## gaseous WO2H, name: hydridodioxotungsten
CCSD(T)//ωB97X-D3(BJ) results
remark: not checked against measurements; a ground state's spin is unsure
EA (adiabatic): 2.09 eV
VDE (anion): 2.43 eV